Calculated properties

| Formula | Space group | Method | ΔEf [eV per atom] |
|---|---|---|---|
| CmBr₂F | No. 160 | r2SCAN+rVV10 | -2.83 |
| Ca₃CoGa₃ | No. 12 | DFT-r2SCAN | -0.39 |
| Mg₂Ni₃Rh | No. 194 | DFT-r2SCAN | -0.24 |
| Li4PdPtH4 | P4/mmm | DFT-r2SCAN | -0.51 |
| Nb2GaSb3 | P-4m2 | DFT-r2SCAN | -0.32 |
| Np₂Rb₂Te₆U | No. 12 | r2SCAN+rVV10 | -1.29 |
| Ag₂HgI₂Se | No. 36 | r2SCAN+rVV10 | -0.26 |
| F₆HfSn | No. 12 | DFT-r2SCAN | -3.38 |
| Br₄I₃SeTa₃ | No. 156 | r2SCAN+rVV10 | -0.85 |
| OSnSrTe | No. 62 | r2SCAN+rVV10 | -1.74 |
| CdNpO₆V | No. 15 | DFT-r2SCAN | -2.54 |
| C12H12CdI2N6 | P-1 | r2SCAN+rVV10 | -0.02 |
| Ni₉SiV₂ | No. 123 | DFT-r2SCAN | -0.26 |
| AlSc₃ | No. 194 | DFT-r2SCAN | -0.29 |
| CeO₄Rb₅ | No. 65 | r2SCAN+rVV10 | -1.87 |
| BiLa₂O₅ | No. 5 | DFT-r2SCAN | -2.70 |
| AlPtSr₂ | No. 38 | DFT-r2SCAN | -0.66 |
| CoFe₃Ta₂ | No. 166 | DFT-r2SCAN | -0.08 |
| MgRh₄Sn₃ | No. 139 | DFT-r2SCAN | -0.48 |
| CrH₈Mg₂Pu | No. 164 | DFT-r2SCAN | -0.28 |
| AlF₆LiRb₂ | No. 166 | DFT-r2SCAN | -3.47 |
| LaFeSi2 | P-1 | DFT-r2SCAN | -0.57 |
| Pd₃Zn₄ | No. 166 | DFT-r2SCAN | -0.45 |
| InRhYb | No. 62 | DFT-r2SCAN | -0.73 |
| Gd5Tc2O12 | C2/m | DFT-r2SCAN | -3.09 |
| Cs₃HfLa₃S₈ | No. 166 | r2SCAN+rVV10 | -2.11 |
| Al₂CoIr | No. 123 | DFT-r2SCAN | -0.80 |
| Y2ZnTiO6 | R3 | DFT-r2SCAN | -3.25 |
| Sc2MgZr | R3m | DFT-r2SCAN | 0.04 |
| Nb₃PtTa₆ | No. 11 | DFT-r2SCAN | -0.17 |
| Y2Pd3AuSi4 | P-4m2 | DFT-r2SCAN | -0.89 |
| CuSnZnZr | No. 47 | DFT-r2SCAN | -0.30 |